compound; symmetry; functional; result
Cs3HIF; P21/m; r2SCAN+rVV10; "Cs–F nearest-neighbor distance 2.74 angstrom; Cs–H nearest-neighbor distance 3.01 angstrom; Cs–I nearest-neighbor distance 3.83 angstrom"
Sn4Rh5Sr2; Fmmm; r2SCAN; "Rh–Sn nearest-neighbor distance 2.58 angstrom; Sr–Sn nearest-neighbor distance 3.44 angstrom"
AlYb2Ge3; Pnma; r2SCAN; "NN Ge–Ge separation 2.49 angstrom; Al–Ge nearest-neighbor distance 2.55 angstrom; Yb–Ge nearest-neighbor distance 2.99 angstrom"
Al5Rh6Zr; Cmmm; r2SCAN; "Rh–Al nearest-neighbor distance 2.57 angstrom; Zr–Rh nearest-neighbor distance 2.68 angstrom"
Bi3AgBa2; Pmm2; r2SCAN+rVV10; "Ag–Bi nearest-neighbor distance 2.78 angstrom; NN Bi–Bi separation 3.12 angstrom; Ba–Bi nearest-neighbor distance 3.68 angstrom"
MnRaO3; P63/mmc; r2SCAN+U; "Mn–O nearest-neighbor distance 1.91 angstrom; Ra–O nearest-neighbor distance 2.94 angstrom"
B1 CsF; -; r2SCAN; Cs–F nearest-neighbor distance 3.01 angstrom
Ir2Y6Ge; Immm; r2SCAN; "NN Ir–Ir separation 2.59 angstrom; Y–Ir nearest-neighbor distance 2.73 angstrom; Y–Ge nearest-neighbor distance 3.09 angstrom"
VMnGe; P-62m; r2SCAN; "Mn–Ge nearest-neighbor distance 2.42 angstrom; V–Ge nearest-neighbor distance 2.63 angstrom"
Ni4FeZr; F-43m; r2SCAN; "NN Ni–Ni separation 2.35 angstrom; Fe–Ni nearest-neighbor distance 2.78 angstrom; Zr–Ni nearest-neighbor distance 2.78 angstrom"
Au3AgCu4; I4/mmm; r2SCAN; "Cu–Au nearest-neighbor distance 2.68 angstrom; Cu–Ag nearest-neighbor distance 2.69 angstrom"
Rb3GdBr6; C2; r2SCAN+rVV10; "Gd–Br nearest-neighbor distance 2.83 angstrom; Rb–Br nearest-neighbor distance 3.37 angstrom"
La2CrN3; Immm; r2SCAN; "Cr–N nearest-neighbor distance 1.91 angstrom; La–N nearest-neighbor distance 2.49 angstrom"
TiO2; Pbcn; r2SCAN; Ti–O nearest-neighbor distance 1.86 angstrom
C8H15ClN4O3; P-1; r2SCAN+rVV10; "H–O nearest-neighbor distance 0.98 angstrom; H–N nearest-neighbor distance 1.01 angstrom; C–H nearest-neighbor distance 1.08 angstrom; C–O nearest-neighbor distance 1.24 angstrom; C–N nearest-neighbor distance 1.29 angstrom; NN C–C separation 1.38 angstrom"
Ca4RhN; C2/c; r2SCAN; "Ca–N nearest-neighbor distance 2.40 angstrom; Ca–Rh nearest-neighbor distance 2.76 angstrom"